First-principles data

r2SCAN gives monoclinic Sn₇STe₆ (space group C2/m) a ΔHf of -0.26 eV/atom.
rVV10 predicts that trigonal Pb₂BeCd₃Se₆ (space group P3m1) (remark: doubtful: it includes the strain energy of another functional's geometry) has a ΔHf of -0.41 eV/atom.
PBEsol gives tetragonal NpSb₂ (space group P4/nmm) (remark: not the ground state) a ΔHf of -0.11 eV/atom.
r2SCAN predicts that cubic ZnTiH₆ (space group Fm3̄m) has a ΔHf of 0.28 eV/atom.
BEEF-vdW gives rhombohedral Cd₃Hg₂Se₄Te (space group R3m) a ΔHf of -0.37 eV/atom.
LDA predicts that orthorhombic CuAlGaTe₄ (space group P222) has a ΔHf of -0.18 eV/atom.
r2SCAN gives triclinic Ag₂AlInSTe₃ (space group P1) a ΔHf of -0.47 eV/atom.
SCAN+rVV10 predicts that In2Al5As6P (space group R3m) (remark: doubtful: it includes the strain energy of another functional's geometry) has a ΔHf of -0.49 eV/atom.
WC gives ZrScGa4 (space group P6/mmm) (remark: doubtful: it includes the strain energy of another functional's geometry) a ΔHf of -0.56 eV/atom.
HSE06 predicts that tetragonal Ir₄AgGa₃ (space group P4/mmm) (remark: doubtful: it includes the strain energy of another functional's geometry) has a ΔHf of -0.32 eV/atom.
MACE-MPA-0 (machine-learned potential) predicts that tetragonal Bi₃O₄Cl (space group P4/mmm) has a ΔHf of -1.43 eV/atom.
PBEsol gives trigonal Ca₂SeF₂ (space group P3̄m1) a ΔHf of -3.14 eV/atom.
vdW-DF-cx gives tetragonal MgY₃Ga₂ (space group P4/mmm) a ΔHf of -0.47 eV/atom.
PBEsol+D3 predicts that rhombohedral MgLa₂SiS₆ (space group R3̄) has a ΔHf of -1.69 eV/atom.
PET-OMat-S (machine-learned potential) predicts that monoclinic Cu₂CdGeS₃Se (space group Cm) has a ΔHf of -0.40 eV/atom.
LDA predicts that C30H16N9 (space group P-1) (remark: doubtful: it includes the strain energy of another functional's geometry) has a ΔHf of 0.18 eV/atom.